First-principles data

Os2GaGe2 in P-4c2
functional: DFT-r2SCAN
D_calc: 12.70 g/cm^3
signed distance to the hull of all other phases (positive above): 137 meV atom⁻¹
cohesive energy: 5.35 eV atom⁻¹
density of states at the Fermi energy: 0.79 per eV per atom

CuSbS2 in C2/c
functional: r2SCAN+rVV10
D_calc: 4.97 g/cm^3
signed distance to the hull of all other phases (positive above): 34 meV atom⁻¹
experiment: CuSbS2 (chalcostibite, Pnma): density = 4.95 g/cm³ (natural mineral)

CoNiH2 in Pmma
functional: DFT-r2SCAN
D_calc: 7.83 g/cm^3
signed distance to the hull of all other phases (positive above): 107 meV atom⁻¹
cohesive energy: 3.42 eV atom⁻¹
density of states at the Fermi energy: 0.51 per eV per atom

Ag3Ir7S12 in P-31m, no spin
functional: DFT-HSE06
D_calc: 8.17 g/cm^3